Simulation summary

- a-InGaZnO4 (cooling rate 270 K/ps), In atom (bonded to 5 O; to 6 O without the defect; 2.70 Å from the defect) at interstitial H (charge +1; as a hydroxyl; nearest metals Zn at 2.4 Å, Zn at 2.5 Å, Zn at 2.6 Å, Ga at 2.6 Å and In at 2.6 Å): r²SCAN (remark: such values missed their lab check, which had only other elements; a learned potential made the glass) ¹¹⁵In quadrupolar coupling constant C_Q -209 MHz, electric field gradient asymmetry parameter 0.77